bare copper(111), reaction [C4H9S]* + HfCpCl3 → Cl* + [C4H9S]Hf(C5H5)Cl2 (HfCpCl3 = trichloro(cyclopentadienyl)hafnium) at a full inhibitor layer of butanethiol (bound by BuSH → C4H9S* + ½ H2; 6.1 per nm²), less one molecule per cell,, 1.48 nm² periodic slab model by r²SCAN+rVV10 (remark: not checked against measurements; from a constrained structure, not a true saddle; the top may be a constrained point on the way into the layer) -> transition-state energy referenced to the reactants at infinite separation 1.22 eV, E_TS − E_IS, with the adsorbed state as initial state (IS) 1.80 eV
a-Si3N4 with an areal density of 4.3 per nm² for NH2 and 4.3 per nm² for NH, reaction N-H* + HfCp2Cl2 → N-Hf(C5H5)Cl2* + CpH (HfCp2Cl2 = dichlorobis(cyclopentadienyl)hafnium), 1.16 nm² periodic slab model by HSE06-D3(BJ)//r²SCAN+rVV10 (remark: r2SCAN+rVV10 missed its lab check on barriers; a higher saddle may lie on the way; its edge-sharing tetrahedra may be unusually reactive; one patch of a glass that a learned potential made; the slab has a lower form) -> transition-state energy referenced to the reactants at infinite separation 0.62 eV
amorphous Al2O3 with 7.2 OH per nm², reaction O-H* + MoO2Cl2 → O-MoO2Cl* + HCl at a full inhibitor layer of isopropanol (bound by iPrOH + OH* → C3H7O* + H2O; 3.6 per nm²), 1.11 nm² cell by rev-vdW-DF2//r²SCAN+rVV10 (remark: not checked against measurements; one patch of a glass that a learned potential made; the slab has a lower form) -> transition-state energy referenced to the reactants at infinite separation 0.26 eV, E_TS − E_IS, with the adsorbed state as initial state (IS) 0.57 eV, ΔE_r for forming the adsorbed products from the non-interacting reactants 0.15 eV, overall energy change of reaction from isolated reactants to isolated products 0.20 eV
methylated amorphous SiO2 with 2.8 Si-CH3/nm² and 1.4 OH/nm² (model of SiOCH), reaction Ru(dmbd)(CO)3 → Ru(dmbd)(CO)2* + CO (Ru(dmbd)(CO)3 = tricarbonyl(2,3-dimethylbutadiene)ruthenium) at a full inhibitor layer of bis(dimethylamino)dimethylsilane (bound by SiMe2(NMe2)2 + H* → SiC4H12N* + C2H7N; 0.7 per nm²), 1.45 nm² periodic slab model by ωB97M-V//r²SCAN+rVV10 (remark: not checked against measurements; from a constrained structure, not a true saddle; one patch of a glass that a learned potential made; the constraint may raise the top; the slab may have a lower form; the true top may be higher) -> transition-state energy referenced to the reactants at infinite separation 2.04 eV, E_TS − E_IS, with the adsorbed state as initial state (IS) 2.72 eV, ΔE_TS = E_TS(with inhibitor) − E_TS(without inhibitor), best site on each surface 1.11 eV
amorphous SiO_x (x = 1.75) in a supercell of composition Si40O70, reaction Si-O + NH3 → Si-NH2 + H-O of one molecule with one Si-O bond, single 1.63 Å bond picked for low TS energy, attacked Si 4-fold coordinated by O, leaving O 2-fold coordinated by Si, bond angle at that O 140° by r²SCAN on r²SCAN+rVV10 geometries (remark: barely checked against measurements; the glass is a bond-switching model; probably about 0.2 eV too low, to judge by coupled cluster on molecules) -> E_TS (vs. free gas + empty glass) 0.64 eV, activation energy relative to the molecule's lowest-energy state next to the bond 1.04 eV
bare tungsten(110), reaction MoCl5 → MoCl4* + Cl* at a full inhibitor layer of hexanethiol (bound by HexSH → C6H13S* + ½ H2; 6.1 per nm²), 1.48 nm² periodic slab model by optB88-vdW//r²SCAN+rVV10 (remark: not checked against measurements; the inhibitors move aside, over an unknown barrier; the top may be a constrained point on the way into the layer) -> transition-state energy referenced to the reactants at infinite separation 2.66 eV, ΔE_TS = E_TS(with inhibitor) − E_TS(without inhibitor), best site on each surface 8.65 eV
amorphous Si2N2O (1.7 NH2/nm², 3.4 OH/nm², 3.4 NH/nm²), reaction Ru(tmm)(CO)3 → Ru(tmm)(CO)2* + CO (Ru(tmm)(CO)3 = tricarbonyl(trimethylenemethane)ruthenium) at a full inhibitor layer of (dimethylamino)trimethylsilane (bound by SiMe3(NMe2) + H* → SiC3H9* + C2H7N; 2.5 per nm²), 1.18 nm² periodic slab model by rev-vdW-DF2//r²SCAN+rVV10 (remark: not checked against measurements; a spectator ligand has slipped on or left its metal; from a constrained structure, not a true saddle; its edge-sharing tetrahedra may be unusually reactive; one patch of a glass that a learned potential made; the slab has a lower form) -> transition-state energy referenced to the reactants at infinite separation 2.46 eV, E_TS − E_IS, with the adsorbed state as initial state (IS) 2.82 eV, ΔE_TS = E_TS(with inhibitor) − E_TS(without inhibitor), best site on each surface 1.43 eV
bare Ru(0001), reaction [C4H9S]* + Ta(NMe2)5 → NMe2* + [C4H9S]Ta(NMe2)4 (Ta(NMe2)5 = pentakis(dimethylamido)tantalum) at a full inhibitor layer of butanethiol (bound by BuSH → C4H9S* + ½ H2; 5.7 per nm²), less one molecule per cell,, 1.57 nm² cell by r²SCAN+rVV10 (remark: not checked against measurements; a structure isn't fully relaxed; an inhibitor lifts off the surface, over an unknown barrier; from a constrained structure, not a true saddle) -> transition-state energy referenced to the reactants at infinite separation 5.77 eV, E_TS − E_IS, with the adsorbed state as initial state (IS) 6.47 eV
bare molybdenum(110), reaction Mo(PhEt)2 → C16H19Mo* + H* (by C-H scission; Mo(PhEt)2 = bis(ethylbenzene)molybdenum) at a full inhibitor layer of trimethoxy(propyl)silane (bound by Si(nPr)(OMe)3 → SiC5H13O2* + CH2O* + ½ H2; 2.0 per nm²), less one molecule per cell,, 1.54 nm² periodic slab model by optB88-vdW//r²SCAN+rVV10 (remark: not checked against measurements; from a constrained structure, not a true saddle) -> transition-state energy referenced to the reactants at infinite separation -1.20 eV, ΔE_TS = E_TS(with inhibitor) − E_TS(without inhibitor), best site on each surface 1.67 eV
bare Co(0001), reaction [C4H7O]* + Ru(EtCp)2 → EtCp* + [C4H7O]Ru(EtCp)* (Ru(EtCp)2 = bis(ethylcyclopentadienyl)ruthenium) at a full inhibitor layer of butanal (bound by butanal → C4H7O* + ½ H2; 6.1 per nm²), 1.47 nm² cell by rev-vdW-DF2//r²SCAN+rVV10 (remark: not checked against measurements; a structure isn't fully relaxed; a surface atom is drawn up, over an unknown barrier; from a constrained structure, not a true saddle) -> transition-state energy referenced to the reactants at infinite separation 8.48 eV, E_TS − E_IS, with the adsorbed state as initial state (IS) 8.93 eV
Si30C10O55H30 model of organosilicate glass (SiCOH) with a methyl-to-silicon ratio of 1:3, reaction Si-O + H2 → Si-H + H-O of one molecule with one Si-O bond, site selected as typical, Si–O distance 1.6 Å, first shell of 4 O for the attacked Si and 2 Si for the leaving O, Si–O–Si = 164° by r²SCAN+rVV10 (remark: barely checked against measurements; the glass is a bond-switching model; probably about 0.2 eV too low, to judge by coupled cluster on molecules) -> E_TS (vs. free gas + empty glass) 2.68 eV, activation energy relative to the molecule's lowest-energy state next to the bond 2.74 eV
amorphous HfO2 with 6.7 OH per nm², reaction O-H* + Hf(MeCp)2Me(OMe) → O-Hf(MeCp)2Me* + MeOH (Hf(MeCp)2Me(OMe) = methoxo(methyl)bis(methylcyclopentadienyl)hafnium) at a full inhibitor layer of butylphosphonic acid (bound by BuPO3H2 + OH* → PC4H10O3* + H2O; 3.3 per nm²), less one molecule per cell,, 1.19 nm² cell by r²SCAN+rVV10 (remark: not checked against measurements; from a constrained structure, not a true saddle; one patch of a glass that a learned potential made) -> transition-state energy referenced to the reactants at infinite separation -0.17 eV, E_TS − E_IS, with the adsorbed state as initial state (IS) 0.99 eV, ΔE_TS = E_TS(with inhibitor) − E_TS(without inhibitor), best site on each surface 0.54 eV
amorphous TiO2, reaction Ti-O + H2O → Ti-OH + H-O of one molecule with one Ti-O bond, at one 1.82 Å bond picked for a low product, with the attacked Ti bonded to 5 O, and the leaving O to 2 Ti at an angle of 146° to the bond by PBE0-D3(BJ) on r²SCAN+rVV10 geometries (remark: barely checked against measurements; a learned potential made the glass; other bonds change too; probably about 0.2 eV too low, to judge by coupled cluster on molecules; the search is unsure in glasses with a metal; the attacked bond doesn't fully break) -> E_TS (vs. free gas + empty glass) 0.61 eV, activation energy relative to the molecule's lowest-energy state next to the bond 0.36 eV
bare (001) face of TiSi2 in the C54 structure (Strukturbericht notation), reaction [C6H6N]* + MoCl5 → Cl* + [C6H6N]MoCl4 at a full inhibitor layer of aniline (bound by aniline → C6H6N* + H*; 4.5 per nm²), 1.57 nm² periodic slab model by optB88-vdW//r²SCAN+rVV10 (remark: not checked against measurements; from a constrained structure, not a true saddle; the slab has a lower form) -> transition-state energy referenced to the reactants at infinite separation 1.09 eV
bare TiN(100), reaction Ru(EtCp)2 → C14H17Ru* + H* (by C-H scission, on the surface's metal atoms; Ru(EtCp)2 = bis(ethylcyclopentadienyl)ruthenium) at a full inhibitor layer of 1,2,4-triazole (bound by triazole → C2H2N3* + ½ H2; 5.6 per nm²), 1.78 nm² cell by rev-vdW-DF2//r²SCAN+rVV10 (remark: not checked against measurements; from a constrained structure, not a true saddle) -> transition-state energy referenced to the reactants at infinite separation 2.88 eV, E_TS − E_IS, with the adsorbed state as initial state (IS) 3.82 eV, ΔE_TS = E_TS(with inhibitor) − E_TS(without inhibitor), best site on each surface 2.40 eV
methylated silica glass (SiCOH) with equal numbers of methyl groups and Si atoms (simulation cell Si22C22O33H66), reaction Si-O + H2 → Si-H + H-O of one molecule with one Si-O bond, representative scissile bond of 1.63 Å, attacked Si center bearing 3 O and 1 C, departing O 2-fold coordinated by Si with a bond angle of 133° by PBE0-D3(BJ) on r²SCAN+rVV10 geometries (remark: barely checked against measurements; the glass is a bond-switching model; probably about 0.2 eV too low, to judge by coupled cluster on molecules) -> E_TS (vs. free gas + empty glass) 2.63 eV, activation energy relative to the molecule's lowest-energy state next to the bond 2.51 eV
amorphous Ta2O5 with 4.7 OH per nm², reaction [C5H7O2]* + Ru(EtCp)2 → EtCp* + [C5H7O2]Ru(EtCp)* (Ru(EtCp)2 = bis(ethylcyclopentadienyl)ruthenium) at a full inhibitor layer of acetylacetone (enol) (bound by Hacac + OH* → C5H7O2* + H2O; 3.1 per nm²), 1.27 nm² cell by r²SCAN+rVV10 (remark: not checked against measurements; a higher saddle may lie on the way; from a constrained structure, not a true saddle; one patch of a glass that a learned potential made; the constraint may raise the top; the slab has a lower form) -> transition-state energy referenced to the reactants at infinite separation 3.40 eV
native copper oxide modeled as Cu2O(100) with 5.6 bridging OH nm⁻², reaction [C5H7O2]* + Ru(EtCp)2 → EtCp* + [C5H7O2]Ru(EtCp)* (Ru(EtCp)2 = bis(ethylcyclopentadienyl)ruthenium) at a full inhibitor layer of acetylacetone (enol) (bound by Hacac + OH* → C5H7O2* + H2O; 2.8 per nm²), 1.43 nm² periodic slab model by rev-vdW-DF2//r²SCAN+rVV10 (remark: not checked against measurements; from a constrained structure, not a true saddle; the constraint may raise the top) -> transition-state energy referenced to the reactants at infinite separation 2.88 eV, E_TS − E_IS, with the adsorbed state as initial state (IS) 3.44 eV